First-principles data

With r²SCAN, we obtain for an H atom (neighbours Zn at 1.76 Å (which has 3 O), Zn at 1.79 Å (4 O); nearest O at 2.83 and 2.84 Å) at an O vacancy holding one H (charge +1; as H on metal; the missing O was bonded to 2 In and 2 Zn; nearest metals Zn at 1.7 Å, Zn at 1.8 Å, In at 2.5 Å, In at 2.7 Å and Zn at 3.6 Å) in amorphous indium gallium zinc oxide with an atomic ratio of In:Ga:Zn = 3:1:1 (remark: such values missed their lab check, which had only other elements; a learned potential made the glass) a ²H quadrupole coupling C_Q (eQV_zz/h) of 0.049 MHz and a η (EFG) of 0.32.
With CCSD(T)//ωB97X-D3(BJ), we obtain for the insertion reaction WF$_6$ + GeH$_2$ → W(GeH$_2$F)F$_5$ in the gas phase (remark: the same calculation in ωB97M-V missed its lab check on transition metals' reaction enthalpies) a ΔH$_r$(T = 298 K) of -71.0 kJ/mol.
With ωB97M-V/SMD//B3LYP-D4, we obtain for the third transition state in the aqueous cleavage of the Si-O bond of Si(CH3)(OH)2-OSi(OH)3 (a cluster model of a low-k organosilicate) by HF with HCl (3 further explicit waters, etchant at 1 mol/L, its parts already together, associative path; at this point: Si-O breaks and H transfer) a Si(central)–O(leaving) Wiberg index of 0.31, a charge of the central Si in Knizia's intrinsic atomic orbital scheme of 1.85 e and a net atomic charge of the leaving O from IAO population analysis of -0.87 e.
Calculations on the gas-phase dissociative electron attachment e⁻ + Se(NH2)(NEt2) → Se(NH2)⁻ + NEt2 with B2GP-PLYP-D3(BJ)//ωB97X-D3(BJ) (remark: not checked against measurements) yield a thermochemical threshold at 0 K of 0.62 eV.
With HSE06 on r2SCAN geometries, we obtain for an O atom (bonded to 3 Ga; 3.47 Å from the defect) at interstitial H (charge +1; as a hydroxyl; nearest metals Ga at 2.4 Å, Ga at 2.5 Å, In at 2.7 Å, Ga at 2.9 Å and Ga at 3.0 Å) in amorphous indium gallium zinc oxide with an atomic ratio of In:Ga:Zn = 2:3:1 (remark: such values missed their lab check; a learned potential made the glass) a ¹⁷O quadrupole coupling constant (C_Q) of 4.12 MHz.
Calculations on a surface Ir atom (bonded to 9 Ir, and to Ru of the adsorbate; 1.2 Å below the adsorbate-free surface's top heavy atom; one of 2 alike) beside the adsorbed product of the step Ru(EtCp)2 → Ru(EtCp)* + EtCp* on p(2×2)-O/Ir(111) (0.25 ML, fcc hollow) (0.98 nm⁻² coverage) with r2SCAN+rVV10 (remark: the product may have lower forms) yield a shortest Ir–Ir bond length of 2.70 Å, a longest Ir–Ir bond of 2.74 Å and a d(Ir–Ru_ads) of 2.63 Å.
Calculations on the band of the O-H stretch of weakly hydrogen-bonded OH bonded to Si (the higher in wavenumber of 2 such; one mode per cell) at the reacting site after the step Mg-O-H* + HfCl4 → Mg-O-HfCl3* + HCl (earlier: MgCp2 binds at O-H and loses Cp as CpH, then H2O replaces the grafted group's Cp with OH, releasing CpH) on OH-terminated α-cristobalite SiO$_2$(101) with 4.9 single Si-OH groups per nm² (1.6 nm² surface cell) with rev-vdW-DF2 (remark: not checked against measurements; the product may have lower forms) yield an infrared intensity per cell for polarization perpendicular to the surface of 3.8 km/mol.
Calculations on the wet-chemical step in which aqueous HF$_2$⁻ breaks the Si-Cl bond on post-halogen-etch silicon (modeled as the cluster Si(SiH$_3$)$_3$-Cl) (associative path, 1 extra explicit water, 1 M etchant) with ωB97M-V/C-PCM//B3LYP-D4 (remark: this method missed its lab check; with so few waters the barrier may be far off) yield a Gibbs free energy barrier at 25 °C (largest rise from the reactants or any preceding minimum) of 17.1 kJ/mol and a log10 of the per-bond transition state theory rate in s⁻¹ at 25 °C in 1 M etchant of 9.8.
With RPBE ΔSCF on r2SCAN+rVV10 geometries, we obtain for a surface W atom (bonded to 10 W, and to O of the adsorbate; 0.1 Å above the adsorbate-free surface's top heavy atom; one of 2 alike) beside intact adsorbed CoCp(CO)2 on clean W(110) (0.88 nm⁻² coverage) (remark: its lab check passed, but had no case like this; at best metastable, as a reacted form is lower) a binding energy of the W 4f7/2 photoemission line (zero at the Fermi level, calibrated using one measured line) of 31.38 eV and a W 4f7/2 BE shift from the substrate signal of -0.01 eV.
With HSE06+D3(BJ)//r2SCAN+rVV10, we obtain for Bi_6 on clean Ge(100)-p(2×2) with buckled dimers (adsorbed without reacting with the surface) (remark: the same calculation in r2SCAN+rVV10 missed its lab check; may include a change of the surface itself) a heaped or upright minus flat-lying energy difference of 0.38 eV.
Calculations on a Cr-on-Mg substitution in MgO [Fm$\bar{3}$m] (total magnetic moment 3 μB for q = +1 and 4 μB for q = 0) with DD-r2SCAN (remark: such values missed their lab check) yield an emission FWHM at 0 K for electron capture in charge state +1 of 0.84 eV and an emission FWHM at 0 K for hole capture in charge state 0 of 0.79 eV.
With r2SCAN with a full core hole, we obtain for an O atom (neighbours Ga at 1.92 Å (which has 4 O), Zn at 2.16 Å (4 O), In at 2.16 Å (6 O), In at 2.23 Å (5 O); 1.53 Å from the defect) at an O vacancy (charge +2; the missing O was bonded to 1 In and 2 Ga; nearest metals Ga at 2.0 Å, In at 2.1 Å, In at 2.8 Å, Ga at 3.0 Å and Ga at 3.1 Å) in a-InGaZnO$_4$ (cooling rate 270 K/ps) (broadening = 1 eV, energy calibrated to expt. ZnO peak) (remark: such values missed their lab check; a learned potential made the glass) an E$_{onset}$ (O K-edge, σ = 0.25 Mb) of 532.27 eV, an O K-edge XAS intensity-weighted average energy (IWAE, 528–548 eV) of 538.05 eV, an O K-edge XANES peak energy (peak 1 of 2) of 533.9 eV and a photon energy of O K-edge absorption peak 2 of 2 of 537.7 eV.
With LDA on PBEsol geometries, we obtain for randomly placed Ir atoms on Rh sites in Rh [Fm-3m] (5.8 per 100 lattice sites) a density of states at the Fermi level of 1.2 states/(eV atom).
Calculations on the reaction AlH(CH3)2* → Al(CH3)2* + H* on Al/Sc-terminated Al3Sc(111) precovered with 2.5 (MeCp) per nm² (supercell area of 2.03 nm²) with r2SCAN+rVV10//rev-vdW-DF2 (remark: the same calculation in rev-vdW-DF2 missed its lab check on clean surfaces' barriers; the surface itself rearranges; the layer rearranges into a higher form than its reference, and a lower one may exist; may include a further rebuilding of the surface; the clean surface was searched harder than the layer; the clean surface's cell may differ in width) yield a ΔE$_a$,app (covered − clean), with gas-phase reference states of 0.68 eV.
With CCSD(T)//ωB97X-D3(BJ), we obtain for the gas-phase reaction Ta(CH$_3$O)$_2$(CH$_3$)Cl$_2$ + CH$_3$OH → Ta(CH$_3$O)$_3$Cl$_2$ + CH$_4$ (remark: the same calculation in ωB97M-V missed its lab check on transition metals' reaction enthalpies) a ΔH$_r$(T = 298 K) of -156.2 kJ/mol.
With r²SCAN, we obtain for an O atom (bonded to 2 In and 2 Ga; 2.64 Å from the defect) at interstitial H (charge +1; as a hydroxyl; nearest metals Ga at 2.3 Å, Ga at 2.5 Å, Ga at 2.5 Å, Ga at 2.7 Å and Ga at 3.2 Å) in amorphous indium gallium oxide with an atomic In:Ga ratio of 1:5 (remark: such values missed their lab check; a learned potential made the glass) a ¹⁷O quadrupole coupling constant (C_Q) of -2.69 MHz and a η (EFG) of 0.83.
With BEEF-vdW on rev-vdW-DF2 geometries, we obtain for an ordered monolayer of the carboxylic acid C5H10O2 (R-COOH → RCOO* + H*, R = butyl, H* on a surface anion) on bare GaN(10$\bar{1}$0) surface (remark: this kind of calculation missed its lab check) a surface coverage that minimizes the energy per molecule (out of 2.43, 3.04 and 4.06) of 2.43 molecules/nm².
With PBEsol ΔSCF on HSE06 geometries, we obtain for an O atom (bonded to 3 Hf at 2.03 to 2.29 Å; 2.4 Å from the defect's centre; 3.2 Å into the amorphous HfO2 from the SiO2/HfO2 interface nearest the channel's upper face) at an O vacancy (charge 0; 2.9 Å into the amorphous HfO2 from the SiO2/HfO2 interface nearest the channel's upper face) in a stack of HfO2/SiO2 on Si(110) (remark: atoms' shifts narrowly missed their lab check; one small model of the interface; includes this model's interface dipole; not converged with the cell's size) an E$_B$(O 1s) − mean E$_B$(O 1s, interior of defect-free a-SiO$_2$ on the upper channel face) of -1.57 eV and an O 1s shift, initial-state part, relative to the mean line inside the defect-free amorphous SiO$_2$ on the upper face of the channel of -0.20 eV.
Calculations on the reaction Cu(dmpe)* + Cl* → Cu vacancy + CuCl(dmpe)(g) (dmpe = 1,2-bis(dimethylphosphino)ethane) at a top Cu atom (originally bonded to 3 Cl) on (110) surface of CuCl (1.60 nm² supercell) with HSE06-D3(BJ)//r2SCAN+rVV10 (remark: not checked against measurements; the whole slab distorted, so it may not be the real surface) yield an E$_{des}$ of the etch product of 3.17 eV.
With PBEsol on rescaled r2SCAN geometries, we obtain for a substrate-free layer, 0.71 nm thick, parallel to the (111) plane of Ag [Fm$\bar{3}$m] (3 atomic layers thick, top surface covered by an ordered fluorine overlayer at 6.9 atoms nm⁻²) (remark: not checked against measurements) a [E(slab + n F) − E(slab) − (n/2) E(F$_2$)]/n without ZPE of -2.36 eV.
With LAK on r2SCAN geometries, we obtain for an H atom (neighbours Zn at 1.62 Å (which has 3 O); nearest O at 2.46 and 2.76 Å; H at 1.50 Å) at two interstitial H from a split H2 (charge 0; as one H on metal and a hydroxyl; the metals nearest to either H are Zn at 1.6 Å, Zn at 2.4 Å, Zn at 2.5 Å, In at 2.6 Å and In at 2.7 Å) in amorphous indium zinc oxide with an atomic In:Zn ratio of 1:5 (remark: such values missed their lab check, which had only other elements; a learned potential made the glass; includes a lasting rearrangement of the glass) a ²H quadrupole coupling C_Q (eQV_zz/h) of 0.056 MHz and a η (EFG) of 0.43.
Calculations on the reaction H2O* → OH* + H* on Ru(0001) precovered with 2.5 acac per nm² (1.59 nm² cell, acac: acetylacetonate) with harmonic transition-state theory on r2SCAN+rVV10//rev-vdW-DF2 (remark: the same calculation in rev-vdW-DF2 missed its lab check on clean surfaces' barriers; any barrier to entering the layer is left out) yield a log₁₀ of the reaction probability per gas-surface collision at 300 °C, without blocking by the layer of -2.2.
With LAK on r2SCAN geometries, we obtain for Se-site-doped ZnSe (F-43m) with 6.9×10²⁰ P atoms per cm³ (3.12% of that sublattice) (non-SOC calculation, ordered array of neutral impurities, host at its undoped r2SCAN lattice constants) (remark: not checked against measurements) a Fermi level position below the VBM in a rigid-band model of the undoped host with the same number of holes of 0.141 eV and a density of states at the Fermi energy for a rigid-band model of the pristine host with equal hole density of 7.4e+21 per eV per cm³.
With transition-state theory on RPBE//r2SCAN+rVV10, we obtain for the reaction Si-H* + Ge2H6 → Si-GeH3* + GeH4 (ligand exchange on a hydrogen-ended surface; GeH3 = germyl) on Si(100)-(2×1), with one H on each dimer atom (1.18 nm² cell) (remark: not checked against measurements) a decadic logarithm of the rate of passage over the barrier (s⁻¹ per empty site) starting from gas at 1 Torr and 100 °C of -33.2, a decadic logarithm of the rate of passage over the barrier (s⁻¹ per empty site) starting from gas at 1 Torr and 200 °C of -25.8, a decadic logarithm of the rate of passage over the barrier (s⁻¹ per empty site) starting from gas at 1 Torr and 300 °C of -20.9 and a decadic logarithm of the rate of passage over the barrier (s⁻¹ per empty site) starting from gas at 1 Torr and 400 °C of -17.5.